First-principles data

## silver rhodium sulfide AgRhS$_{2}$ [P2$_{1}$/m]
G0W0 with the Wannier-Mott model (from r²SCAN) results
remark: with the binding by the Wannier-Mott model
lowest G₀W₀-BSE excitation energy at Q = 0: 1.56 eV